First-principles data

With DFT-PBEsol, we obtain for Sc2MnFeAu8 (space group I4/mmm) a mixing enthalpy with respect to P4/mmm ScMnAu4 and P4/mmm ScFeAu4 of 1.363 meV per atom, a Poisson's ratio νH in the Hill approximation of 0.378, a longitudinal sound velocity vl (polycrystalline) of 3.697 km/s, a polycrystalline shear wave velocity of 1.640 km/s and a Debye temperature ΘD from the average sound velocity of 214.9 K.